Computed values

- CoFe (Pm-3m), in tension along [100], other stresses relaxed: DFT-PBEsol min. Co-Co distance at max. stress (neighbors defined at zero strain) 2.68 Å, length of the longest original Co–Co bond at the stress maximum 3.12 Å, min. Fe-Fe distance at max. stress (neighbors defined at zero strain) 2.68 Å, length of the longest original Fe–Fe bond at the stress maximum 3.12 Å, min. Co-Fe distance at max. stress (neighbors defined at zero strain) 2.45 Å, largest separation of initially neighbouring cobalt and iron atoms at the highest stress reached 2.45 Å